## L12 ScPt3 (space group Pm-3m), (111) surface, slab: large
r²SCAN results
CO adsorption energy using the regularized-restored SCAN (r²SCAN) functional: -2.095 eV

## Al$_{2}$GeTe (space group I$\bar{4}$2d), (110) face, slab: large
r²SCAN results
CO adsorption energy using the regularized-restored SCAN (r²SCAN) functional: -0.61 eV

## MnPd$_{4}$ (space group I4/m), (121) face, slab: large
r²SCAN results
CO adsorption energy using the regularized-restored SCAN (r²SCAN) functional: -2.00 eV

## Ti$_{4}$SiN$_{3}$ (space group P6$_{3}$/mmc), (10$\bar{1}$0) face
r²SCAN results
CO adsorption energy using the regularized-restored SCAN (r²SCAN) functional: -1.249 eV